Crystal, Symmetry, Case, Theory, Remark, Result
decomposition of chemisorbed or physisorbed CH₃C(CH₂)CH₃ to surface-bound CH₃C(CH₂)CH₂ and H on Al/Ru-terminated RuAl(110), -, -, rev-vdW-DF2, -, "length of the breaking C-H bond in the transition state 1.39 Å; ν_imag of the transition state (magnitude, slab frozen) 547 1/cm; net charge on the adsorbate at the saddle point (Bader partitioning) -0.31 e; ZPE difference between transition state and initial state -0.11 eV"
NiAl, "Pm-3m, #221", "in tension along [221], other stresses relaxed", DFT (r2SCAN), -, E_strain at tensile strain ε = 1% 0.9 meV per atom; E_strain at tensile strain ε = 2.5% 5.8 meV per atom; E_strain at tensile strain ε = 5% 22.2 meV per atom; E_strain at tensile strain ε = 7.5% 47.2 meV per atom
additional antimony atom in the amorphous Ta₇₅Si₂₅ matrix, -, "relaxed from the largest voids, mean over sites", DFT (r2SCAN), not checked against measurements; a learned potential made the glass, insertion energy relative to bulk Sb 2.06 eV
amorphous In₂O₃, -, "In atom (bonded to 5 O; 2.80 Å from the defect) at interstitial H (charge -1; as a hydroxyl; nearest metals In at 2.3 Å, In at 2.7 Å, In at 2.7 Å, In at 2.8 Å and In at 3.1 Å)", DFT (r2SCAN), "such values missed their lab check, which had only other elements; a learned potential made the glass; it may ionize in a larger cell; metals trap two of the electrons, and in HSE06 such forms are almost never as stable as charge +1; includes a lasting rearrangement of the glass", quadrupole coupling constant C_Q of ¹¹⁵In 165 MHz; η (EFG) 0.74
C at the coincidence interface of Cu(111) with two sheets of 2H-MoS2, -, "one solute atom per 1.04 nm², matched at 19:12 surface cells, rotated by 6.6°, MoS2 strained by -0.2% and -0.2%", RPBE+D4, "the same calculation in r2SCAN missed its lab check; an idealized interface, with no sites tried inside the MoS2", "change in ideal work of separation per segregant atom, Rice-Wang thermodynamic model, segregant on the Cu fracture surface (negative if embrittling) -0.11 eV"
H interstitial near the SiO₂/Si(001) interface (model 2), -, "1.1 Å into the Si from interface 1, bonded to 2 Si at charge +1, bonded to 1 Si at charge -1", DFT (r2SCAN), one site in one model; includes a wider rearrangement of the stack; its depth differs with its charge; the same calculation in HSE06 missed its lab check, "trap energy E_T − E_V for the +1/-1 transition, referenced to the Si valence band 0.54 eV"
"thermal ALD of Co on Co(0001) from Co(iPr-amd)2, then O2, then NH3", -, "doses: 10 Pa for 2 s then 100 Pa for 10 s then 100 Pa for 10 s, with 5 s purges, iPr-amd: N,N'-diisopropylacetamidinate", a mean-field microkinetic model on r²SCAN+rVV10//rev-vdW-DF2 (worse than guessing on published processes), "this model missed its lab check; the precursor already loosens a ligand as it lands; the model has no sink for the precursor's carbon, so any that stays limits growth; no sign that the precursor is stable; the precursor may be bound too weakly, as this method favours another spin; saturation is unsure, as dense layers rebuild the surface", high-temperature end of the ALD window for a scan from 50 to 400 °C 400 °C
clean IrO₂(110) slab, -, "etch step *OH + *OH → *O + H2O(g) (H2O forming from OH and a neighbouring OH; once the site has reacted with 2 HBr), 1.20 nm² cell", transition-state theory on r²SCAN+rVV10, not checked against measurements; the initial surface may have a lower form; the products lie above the transition state, decimal logarithm of the rate constant for surmounting the barrier (s⁻¹) at T = 25 °C -30.5; decimal logarithm of the rate constant for surmounting the barrier (s⁻¹) at T = 250 °C -11.3; decimal logarithm of the rate constant for surmounting the barrier (s⁻¹) at T = 600 °C -1.1